First-principles data

[r2SCAN+rVV10] β-Si3N4(0001) surface with 6.0 NH2 and 6.0 NH groups per nm², surface N atom (bonded to H and Si, and to Hf of the adsorbate; accepting an H bond from N; 0.1 Å above the adsorbate-free surface's top heavy atom) beside the adsorbed product of the step N-Hf(NMe2)3* + NH3 → N-Hf(NH2)(NMe2)2* + HNMe2 (earlier: Hf(NMe2)4 binds at N-H and loses NMe2 as HNMe2), coverage 0.67 per nm² (remark: the product may have lower forms): bonded N–H distance = 1.01 angstrom, bonded N–Si distance = 1.70 angstrom, length of the N-Hf bond to the adsorbed species = 2.12 angstrom, r(H···A) as hydrogen-bond acceptor from N–H = 2.26 angstrom
[r2SCAN+rVV10] AlN(10-10) (clean surface), surface N atom (bonded to H and 3 Al; level with the adsorbate-free surface's top heavy atom) beside reacted iPrOH (split into C3H7O (on Al) and H (on N)), coverage 1.08 per nm² (remark: other products may be lower): bonded N–H distance = 1.02 angstrom, minimum N–Al bond length = 1.87 angstrom, maximum bond distance r_max(N–Al) = 1.92 angstrom